DFT results

With r²SCAN, we obtain for aluminum-site zinc (Zn_Al) in CuAl2 [P-3m1, No. 164] (12.5% Zn) an electronic density of states near the Fermi level (within about 0.4 eV) of 0.281 states/eV per atom.
Calculations on Al2Zr5C3 [C2/m, No. 12] with GGA-PBEsol yield an electronic density of states near the Fermi level (within about 0.4 eV) of 0.352 states/eV per atom.